- orthorhombic Au3 Eu1 In3 in Pmmn: r2SCAN meta-GGA orbital-resolved DOS at E_F for Eu 5d (eV⁻¹ per Eu atom) 0.40, orbital-resolved DOS at E_F for Eu 4f (eV⁻¹ per Eu atom) 0.55, orbital-resolved DOS at E_F for Au 5d (eV⁻¹ per Au atom) 0.071, orbital-resolved DOS at E_F for In 5s (eV⁻¹ per In atom) 0.082, orbital-resolved DOS at E_F for In 5p (eV⁻¹ per In atom) 0.37
- La3Te2S in C2/m: r2SCAN+rVV10 orbital-resolved DOS at E_F for La 5d (eV⁻¹ per La atom) 0.64, orbital-resolved DOS at E_F for La 4f (eV⁻¹ per La atom) 0.13, orbital-resolved DOS at E_F for Te 5s (eV⁻¹ per Te atom) 0.003, orbital-resolved DOS at E_F for Te 5p (eV⁻¹ per Te atom) 0.055, orbital-resolved DOS at E_F for S 3p (eV⁻¹ per S atom) 0.029
- CoSe2 in P-3m1: r2SCAN+rVV10 orbital-resolved DOS at E_F for Co 3d (eV⁻¹ per Co atom) 0.67, orbital-resolved DOS at E_F for Se 4p (eV⁻¹ per Se atom) 0.46
- Co3Ni8 in C2/m: r2SCAN meta-GGA orbital-resolved DOS at E_F for Co 3d (eV⁻¹ per Co atom) 0.86, orbital-resolved DOS at E_F for Ni 3d (eV⁻¹ per Ni atom) 0.72
- orthorhombic Fe1 Ir5 in Amm2: r2SCAN meta-GGA orbital-resolved DOS at E_F for Fe 3d (eV⁻¹ per Fe atom) 0.64, orbital-resolved DOS at E_F for Ir 5d (eV⁻¹ per Ir atom) 0.91
- rhombohedral Na1 O6 Pt1 Sr3 in R-3c: r2SCAN meta-GGA orbital-resolved DOS at E_F for Sr 4d (eV⁻¹ per Sr atom) 0.056, orbital-resolved DOS at E_F for Pt 5d (eV⁻¹ per Pt atom) 1.61, orbital-resolved DOS at E_F for O 2p (eV⁻¹ per O atom) 0.45
- hexagonal Ce3 Ni1 S7 Si1 in P6_3: r2SCAN meta-GGA orbital-resolved DOS at E_F for Ce 5d (eV⁻¹ per Ce atom) 0.091, orbital-resolved DOS at E_F for Ce 4f (eV⁻¹ per Ce atom) 1.02, orbital-resolved DOS at E_F for Ni 3d (eV⁻¹ per Ni atom) 0.88, orbital-resolved DOS at E_F for Si 3p (eV⁻¹ per Si atom) 0.006, orbital-resolved DOS at E_F for S 3p (eV⁻¹ per S atom) 0.054
- ScMgHfFe in P4mm: r2SCAN meta-GGA orbital-resolved DOS at E_F for Sc 3d (eV⁻¹ per Sc atom) 0.52, orbital-resolved DOS at E_F for Hf 5d (eV⁻¹ per Hf atom) 0.47, orbital-resolved DOS at E_F for Fe 3d (eV⁻¹ per Fe atom) 0.27
- rhombohedral In2 La6 Rh1 Ru1 in R-3: r2SCAN meta-GGA orbital-resolved DOS at E_F for La 5d (eV⁻¹ per La atom) 0.53, orbital-resolved DOS at E_F for La 4f (eV⁻¹ per La atom) 0.062, orbital-resolved DOS at E_F for Ru 4d (eV⁻¹ per Ru atom) 0.10, orbital-resolved DOS at E_F for Rh 4d (eV⁻¹ per Rh atom) 0.076, orbital-resolved DOS at E_F for In 5s (eV⁻¹ per In atom) 0.010, orbital-resolved DOS at E_F for In 5p (eV⁻¹ per In atom) 0.50
- monoclinic Li1 S6 Tl3 U2 in C2/m: r2SCAN+rVV10 orbital-resolved DOS at E_F for Tl 6s (eV⁻¹ per Tl atom) 0.001, orbital-resolved DOS at E_F for Tl 6p (eV⁻¹ per Tl atom) 0.012, orbital-resolved DOS at E_F for U 6d (eV⁻¹ per U atom) 0.061, orbital-resolved DOS at E_F for U 5f (eV⁻¹ per U atom) 0.86, orbital-resolved DOS at E_F for S 3p (eV⁻¹ per S atom) 0.033
- monoclinic F8 Np2 Tl1 in C2/m: r2SCAN+U orbital-resolved DOS at E_F for Tl 6s (eV⁻¹ per Tl atom) 0.003, orbital-resolved DOS at E_F for Tl 6p (eV⁻¹ per Tl atom) 0.009, orbital-resolved DOS at E_F for Np 6d (eV⁻¹ per Np atom) 0.031, orbital-resolved DOS at E_F for Np 5f (eV⁻¹ per Np atom) 3.95, orbital-resolved DOS at E_F for F 2p (eV⁻¹ per F atom) 0.047
- Hf4SbAsP2 in P-6m2: r2SCAN meta-GGA orbital-resolved DOS at E_F for Hf 5d (eV⁻¹ per Hf atom) 0.36, orbital-resolved DOS at E_F for Sb 5s (eV⁻¹ per Sb atom) 0.007, orbital-resolved DOS at E_F for Sb 5p (eV⁻¹ per Sb atom) 0.037, orbital-resolved DOS at E_F for As 4s (eV⁻¹ per As atom) 0.004, orbital-resolved DOS at E_F for As 4p (eV⁻¹ per As atom) 0.028, orbital-resolved DOS at E_F for P 3p (eV⁻¹ per P atom) 0.023
- monoclinic Au1 Zn3 Zr1 in P2_1/m: r2SCAN meta-GGA orbital-resolved DOS at E_F for Zr 4d (eV⁻¹ per Zr atom) 1.00, orbital-resolved DOS at E_F for Au 5d (eV⁻¹ per Au atom) 0.056, orbital-resolved DOS at E_F for Zn 3d (eV⁻¹ per Zn atom) 0.010
- orthorhombic Al2 Fe1 in Cmcm: r2SCAN meta-GGA orbital-resolved DOS at E_F for Fe 3d (eV⁻¹ per Fe atom) 0.37, orbital-resolved DOS at E_F for Al 3p (eV⁻¹ per Al atom) 0.12
- Y4NiAg3 in P4/mmm: r2SCAN meta-GGA orbital-resolved DOS at E_F for Y 4d (eV⁻¹ per Y atom) 0.78, orbital-resolved DOS at E_F for Ni 3d (eV⁻¹ per Ni atom) 0.54, orbital-resolved DOS at E_F for Ag 4d (eV⁻¹ per Ag atom) 0.063
- V3Rh2 in I4/mmm: r2SCAN meta-GGA orbital-resolved DOS at E_F for V 3d (eV⁻¹ per V atom) 1.02, orbital-resolved DOS at E_F for Rh 4d (eV⁻¹ per Rh atom) 0.98
- monoclinic Ag1 Cu2 Se3 in Cc: r2SCAN meta-GGA orbital-resolved DOS at E_F for Ag 4d (eV⁻¹ per Ag atom) 0.31, orbital-resolved DOS at E_F for Cu 3d (eV⁻¹ per Cu atom) 0.58, orbital-resolved DOS at E_F for Se 4p (eV⁻¹ per Se atom) 1.07
- orthorhombic Au1 Ga2 Gd2 Mg3 Y1 in Amm2: r2SCAN meta-GGA orbital-resolved DOS at E_F for Gd 5d (eV⁻¹ per Gd atom) 0.57, orbital-resolved DOS at E_F for Gd 4f (eV⁻¹ per Gd atom) 0.024, orbital-resolved DOS at E_F for Y 4d (eV⁻¹ per Y atom) 0.65, orbital-resolved DOS at E_F for Au 5d (eV⁻¹ per Au atom) 0.027, orbital-resolved DOS at E_F for Ga 4s (eV⁻¹ per Ga atom) 0.010, orbital-resolved DOS at E_F for Ga 4p (eV⁻¹ per Ga atom) 0.40
- triclinic Cl13 Fr2 in P-1: r2SCAN+rVV10 orbital-resolved DOS at E_F for Cl 3p (eV⁻¹ per Cl atom) 0.085
- monoclinic Au3 Sb1 Sn5 in P2/m: r2SCAN meta-GGA orbital-resolved DOS at E_F for Au 5d (eV⁻¹ per Au atom) 0.054, orbital-resolved DOS at E_F for Sn 5s (eV⁻¹ per Sn atom) 0.047, orbital-resolved DOS at E_F for Sn 5p (eV⁻¹ per Sn atom) 0.37, orbital-resolved DOS at E_F for Sb 5s (eV⁻¹ per Sb atom) 0.040, orbital-resolved DOS at E_F for Sb 5p (eV⁻¹ per Sb atom) 0.34
- monoclinic Na3 Pa1 Te6 Th2 in C2/m: r2SCAN+rVV10 orbital-resolved DOS at E_F for Th 6d (eV⁻¹ per Th atom) 0.87, orbital-resolved DOS at E_F for Th 5f (eV⁻¹ per Th atom) 0.16, orbital-resolved DOS at E_F for Pa 6d (eV⁻¹ per Pa atom) 0.62, orbital-resolved DOS at E_F for Pa 5f (eV⁻¹ per Pa atom) 0.83, orbital-resolved DOS at E_F for Te 5s (eV⁻¹ per Te atom) 0.003, orbital-resolved DOS at E_F for Te 5p (eV⁻¹ per Te atom) 0.066
- tetragonal Cr1 Mn1 V1 in P4mm: r2SCAN meta-GGA orbital-resolved DOS at E_F for V 3d (eV⁻¹ per V atom) 0.67, orbital-resolved DOS at E_F for Cr 3d (eV⁻¹ per Cr atom) 0.20, orbital-resolved DOS at E_F for Mn 3d (eV⁻¹ per Mn atom) 0.25
- CaLaZn3 in Cmcm: r2SCAN meta-GGA orbital-resolved DOS at E_F for Ca 3d (eV⁻¹ per Ca atom) 0.73, orbital-resolved DOS at E_F for La 5d (eV⁻¹ per La atom) 1.63, orbital-resolved DOS at E_F for La 4f (eV⁻¹ per La atom) 0.14, orbital-resolved DOS at E_F for Zn 3d (eV⁻¹ per Zn atom) 0.009
- 3R-La2Ni7: r2SCAN meta-GGA orbital-resolved DOS at E_F for La 5d (eV⁻¹ per La atom) 0.30, orbital-resolved DOS at E_F for La 4f (eV⁻¹ per La atom) 0.041, orbital-resolved DOS at E_F for Ni 3d (eV⁻¹ per Ni atom) 0.63
- Ba2DyCu4O8 in Cmmm: r2SCAN meta-GGA orbital-resolved DOS at E_F for Ba 5d (eV⁻¹ per Ba atom) 0.012, orbital-resolved DOS at E_F for Dy 5d (eV⁻¹ per Dy atom) 0.005, orbital-resolved DOS at E_F for Cu 3d (eV⁻¹ per Cu atom) 0.25, orbital-resolved DOS at E_F for O 2p (eV⁻¹ per O atom) 0.13
- tetragonal Ge1 Y1 in I4_1/amd: r2SCAN meta-GGA orbital-resolved DOS at E_F for Y 4d (eV⁻¹ per Y atom) 0.91, orbital-resolved DOS at E_F for Ge 4s (eV⁻¹ per Ge atom) 0.021, orbital-resolved DOS at E_F for Ge 4p (eV⁻¹ per Ge atom) 0.30
- monoclinic Al1 Cr1 Pa1 in C2/m: r2SCAN meta-GGA orbital-resolved DOS at E_F for Pa 6d (eV⁻¹ per Pa atom) 0.31, orbital-resolved DOS at E_F for Pa 5f (eV⁻¹ per Pa atom) 0.83, orbital-resolved DOS at E_F for Cr 3d (eV⁻¹ per Cr atom) 0.86, orbital-resolved DOS at E_F for Al 3p (eV⁻¹ per Al atom) 0.29
- hexagonal Au3 Ga6 La2 in P-62m: r2SCAN meta-GGA orbital-resolved DOS at E_F for La 5d (eV⁻¹ per La atom) 0.88, orbital-resolved DOS at E_F for La 4f (eV⁻¹ per La atom) 0.10, orbital-resolved DOS at E_F for Au 5d (eV⁻¹ per Au atom) 0.082, orbital-resolved DOS at E_F for Ga 4s (eV⁻¹ per Ga atom) 0.035, orbital-resolved DOS at E_F for Ga 4p (eV⁻¹ per Ga atom) 0.44
- cubic Ag1 In1 Mg1 Pt1 in F-43m: r2SCAN meta-GGA orbital-resolved DOS at E_F for Pt 5d (eV⁻¹ per Pt atom) 0.23, orbital-resolved DOS at E_F for Ag 4d (eV⁻¹ per Ag atom) 0.043, orbital-resolved DOS at E_F for In 5s (eV⁻¹ per In atom) 0.084, orbital-resolved DOS at E_F for In 5p (eV⁻¹ per In atom) 0.47
- monoclinic Bi1 Li1 Se4 Sn2 in P2/m: r2SCAN+rVV10 orbital-resolved DOS at E_F for Bi 6s (eV⁻¹ per Bi atom) 0.00, orbital-resolved DOS at E_F for Bi 6p (eV⁻¹ per Bi atom) 0.017, orbital-resolved DOS at E_F for Sn 5s (eV⁻¹ per Sn atom) 0.028, orbital-resolved DOS at E_F for Sn 5p (eV⁻¹ per Sn atom) 0.006, orbital-resolved DOS at E_F for Se 4p (eV⁻¹ per Se atom) 0.036
- hexagonal Hf1 Mg3 Zr3 in P6_3/m: r2SCAN meta-GGA orbital-resolved DOS at E_F for Hf 5d (eV⁻¹ per Hf atom) 1.06, orbital-resolved DOS at E_F for Zr 4d (eV⁻¹ per Zr atom) 0.96
- orthorhombic Ge2 In3 Ni5 in Cmcm: r2SCAN meta-GGA orbital-resolved DOS at E_F for Ni 3d (eV⁻¹ per Ni atom) 0.49, orbital-resolved DOS at E_F for In 5s (eV⁻¹ per In atom) 0.044, orbital-resolved DOS at E_F for In 5p (eV⁻¹ per In atom) 0.20, orbital-resolved DOS at E_F for Ge 4s (eV⁻¹ per Ge atom) 0.044, orbital-resolved DOS at E_F for Ge 4p (eV⁻¹ per Ge atom) 0.24